Formula  Case  Method  Result
transition state of the gas-phase ligand exchange PtH2(MeCp)(CH3) + AlH3 → PtH3(MeCp) + AlH2(CH3)  singlet PES, step 1/2  ωB97X-D3(BJ)  Pt-C distance (bond that the reaction breaks) 2.12 Å; Pt-C Mayer bond order (bond that the reaction breaks) 0.74; Al-H distance (bond that the reaction breaks) 1.61 Å; Al-H Mayer bond order (bond that the reaction breaks) 0.81; Pt-H distance (bond that the reaction forms) 2.33 Å; Pt-H Mayer bond order (bond that the reaction forms) 0.09
reactant complex of the gas-phase ligand exchange Pt(CH3)2(cod) + Al(C2H5)3 → Pt(C2H5)(CH3)(cod) + Al(C2H5)2(CH3)  singlet; cod: 1,5-cyclooctadiene  ωB97X-D3(BJ)  Pt-C distance (bond that the reaction breaks) 2.05 Å; Pt-C Mayer bond order (bond that the reaction breaks) 0.97; Al-C distance (bond that the reaction breaks) 1.99 Å; Al-C Mayer bond order (bond that the reaction breaks) 1.00; Pt-C distance (bond that the reaction forms) 3.64 Å; Pt-C Mayer bond order (bond that the reaction forms) 0.00
gas-phase protolysis Pt(MeCp)(CH3)Cl2 + HCl → Pt(MeCp)Cl3 + CH4  -  ωB97X-D3(BJ)  Pt-C distance (reacting bond in the first reactant) 2.05 Å; Pt-C Mayer bond order (reacting bond in the first reactant) 0.90; Hirshfeld charge on the Pt in the first reactant 0.50 e; H-Cl distance (reacting bond in the second reactant) 1.28 Å; H-Cl Mayer bond order (reacting bond in the second reactant) 0.99
reactant complex of the gas-phase protolysis Pt(MeCp)(CH3)(OH)2 + H2O → Pt(MeCp)(OH)3 + CH4  singlet spin state  ωB97X-D3(BJ)  Pt-C distance (bond that the reaction breaks) 2.04 Å; Pt-C Mayer bond order (bond that the reaction breaks) 0.93; H-O distance (bond that the reaction breaks) 0.99 Å; H-O Mayer bond order (bond that the reaction breaks) 0.96; Pt-O distance (bond that the reaction forms) 3.64 Å; Pt-O Mayer bond order (bond that the reaction forms) 0.03
reactant complex of the gas-phase insertion Pt(CH3)2(cod) + SiHCl → Pt(SiHClCH3)(CH3)(cod)  singlet; cod: 1,5-cyclooctadiene  ωB97X-D3(BJ)  Pt-C distance (bond that the reaction breaks) 2.07 Å; Pt-C Mayer bond order (bond that the reaction breaks) 0.94; Pt-Si distance (bond that the reaction forms) 2.45 Å; Pt-Si Mayer bond order (bond that the reaction forms) 0.73; Si-C distance (bond that the reaction forms) 2.87 Å; Si-C Mayer bond order (bond that the reaction forms) 0.13
transition state of the gas-phase protolysis Pt(CH3)3Cp + CH3SH → Pt(CH3S)(CH3)2Cp + CH4  singlet reaction channel  ωB97X-D3(BJ)  Pt-C distance (breaking bond) 2.25 Å; Pt-C Mayer bond order (breaking bond) 0.55; H-S distance (breaking bond) 1.64 Å; H-S Mayer bond order (breaking bond) 0.47; Pt-S distance (forming bond) 2.47 Å; Pt-S Mayer bond order (forming bond) 0.53
gas-phase ligand exchange Pt(CH3)3Cp + Zn(C2H5)2 → Pt(C2H5)(CH3)2Cp + Zn(C2H5)(CH3)  -  ωB97X-D3(BJ)  Pt-C distance (reacting bond in the first reactant) 2.05 Å; Pt-C Mayer bond order (reacting bond in the first reactant) 0.94; Hirshfeld charge on the Pt in the first reactant 0.49 e; Zn-C distance (reacting bond in the second reactant) 1.96 Å; Zn-C Mayer bond order (reacting bond in the second reactant) 0.97; Hirshfeld charge on the Zn in the second reactant 0.48 e
intermediate of the gas-phase ligand exchange PtH(CH3)(cod) + AlH3 → PtH2(cod) + AlH2(CH3)  singlet, with both the old and the new bonds; cod: 1,5-cyclooctadiene  ωB97X-D3(BJ)  Pt-C distance (bond that the reaction breaks) 2.34 Å; Pt-C Mayer bond order (bond that the reaction breaks) 0.44; Al-H distance (bond that the reaction breaks) 1.83 Å; Al-H Mayer bond order (bond that the reaction breaks) 0.38; Pt-H distance (bond that the reaction forms) 1.72 Å; Pt-H Mayer bond order (bond that the reaction forms) 0.50